Simulation summary

Calculations on Ti$_2$TaIr(110) in P4/mmm, No. 123 (4.4 Å thick layer) with HSE06 (remark: doubtful: it includes the strain energy of another functional's geometry) yield a surface energy of 2.24 J/m^2.
Calculations on Pd$_2$Al(001) in Pnma, No. 62 (15.6 Å thick layer) with r2SCAN yield a surface energy of 1.78 J/m^2.
Calculations on the (010) surface of MgPd2 in Pnma (8.2 Å film) with HSE06 (remark: doubtful: it includes the strain energy of another functional's geometry) yield a surface energy of 1.31 J/m^2.
With r2SCAN, we obtain for BaSrCuGe(11$\bar{2}$0) in R3m, No. 160 (10.8 Å thick layer) a surface energy of 0.59 J/m^2.
Calculations on the (100) surface of Gd2CuO4 in I4/mmm (7.7 Å film) with r2SCAN (remark: doubtful: it includes the strain energy of another functional's geometry) yield a surface energy of 1.30 J/m^2.
Calculations on hexagonal C40 titanium disilicide(11$\bar{2}$0) (6.2 Å thick layer) with PET-OMat-S (machine-learned potential) yield a surface energy of 1.72 J/m^2.
Calculations on CaZn$_4$Al$_2$(101) in I4/mmm, No. 139 (8.2 Å thick layer) with r2SCAN+D3(BJ)-ATM yield a surface energy of 1.05 J/m^2.
Calculations on the (10-11) surface of Co4Pd in R-3m (8.8 Å film) with optPBE-vdW (remark: doubtful: it includes the strain energy of another functional's geometry) yield a surface energy of 2.13 J/m^2.
Calculations on Au$_2$AgZn(110) in P4/mmm, No. 123 (8.3 Å thick layer) with HSE12s (remark: doubtful: it includes the strain energy of another functional's geometry) yield a surface energy of 0.90 J/m^2.
With LDA, we obtain for the (110) surface of Ru2ZnAl3 in P4/mmm (8.8 Å film) (remark: doubtful: it includes the strain energy of another functional's geometry) a surface energy of 1.91 J/m^2.
With HSE06, we obtain for the (100) surface of Pb4CdTe5 in C2/m (3.9 Å film) a surface energy of 0.30 J/m^2.
With HSE06, we obtain for Cr$_4$Ni(010) in Fmmm, No. 69 (7.7 Å thick layer) (remark: doubtful: it includes the strain energy of another functional's geometry) a surface energy of 3.32 J/m^2.
With HISS, we obtain for MgSc$_2$Zn(110) in P4/mmm, No. 123 (9.4 Å thick layer) (remark: doubtful: it includes the strain energy of another functional's geometry) a surface energy of 1.32 J/m^2.
With LDA, we obtain for the (10-10) surface of Mg3IrCu2 in P-3m1 (7.6 Å film) (remark: doubtful: it includes the strain energy of another functional's geometry) a surface energy of 1.48 J/m^2.
With r2SCAN, we obtain for In$_2$PAs(110) in P4/mmm, No. 123 (11.1 Å thick layer) a surface energy of 0.39 J/m^2.
Calculations on the (11-20) surface of RuNi3Cu2 in P3m1 (3.8 Å film) with HSE06 (remark: doubtful: it includes the strain energy of another functional's geometry) yield a surface energy of 1.71 J/m^2.